formula; case; theory; remark; areal density of contacts from the film's O to the electrode's Ir [per nm²]; shortest length of contacts from the film's O to the electrode's Ir [Å]; mean length of contacts from the film's O to the electrode's Ir [Å]; areal density of contacts from the film's Ti to the electrode's Ir [per nm²]; shortest length of contacts from the film's Ti to the electrode's Ir [Å]; mean length of contacts from the film's Ti to the electrode's Ir [Å]
shorted ferroelectric capacitor with P4mm PbZr0.5Ti0.5O3(001) meeting the terminal Ir plane of IrAl(001) at both interfaces; 16 cation planes thick, ending in (Zr,Ti)O2 below and PbO above, ordered alloy, CsCl-type IrAl strained to fit the film, abrupt single-domain model, polarized away from the top interface, at the interface that the polarization points toward; r2SCAN+rVV10; "not checked against measurements; the electrode is strained by up to 5.7%"; 12.6; 2.19; 2.19; 12.6; 2.71; 2.72